crystal, system, theory, remark, energy of mixing from WS2 and WSe2 as such sheets [meV/atom]
W3Se5S, sheet, Stillinger-Weber (force field), doubtful: the cell and its end members may not have kept one structure, 4.841
W3Se4S2, sheet, rev-vdW-DF2, doubtful: the cell and its end members may not have kept one structure, -2.053
W3SeS5, sheet, HSE06, doubtful: it includes the strain energy of another functional's geometry, 0.189